First-principles data

formula & space group & system & method & remark & result \\
\hline
Pd3NiGa4 & R3 & - & PET-OMat-S (machine-learned potential) & - & bulk modulus 132 GPa \\
BaZnGa & Pnma & (010) surface, 9.7 Å film & HSE06 hybrid DFT & doubtful: it includes the strain energy of another functional's geometry & surface energy 0.5 J/m2 \\